Calculations on I trapped at a vacancy in Rh (Fm-3m, no. 225) (I coordinated by 12 Rh) with r2SCAN meta-GGA (remark: not checked against measurements; the small cell strains the interstitial, raising its energy) yield a ZPE-uncorrected E_bind(I_i–vacancy) with attraction taken as positive of 7.76 eV and an interstitial I–vacancy binding energy including zero-point energy (positive = attractive) of 7.78 eV.

Calculations on I trapped at a vacancy in Cu (Fm-3m, no. 225) (I coordinated by 12 Cu) with PBEsol on rescaled r²SCAN geometries (remark: not checked against measurements; the small cell strains the interstitial, raising its energy) yield a ZPE-uncorrected E_bind(I_i–vacancy) with attraction taken as positive of 4.65 eV and an energy released when the vacancy captures an interstitial I atom (positive if exothermic, with r²SCAN zero-point correction) of 4.65 eV.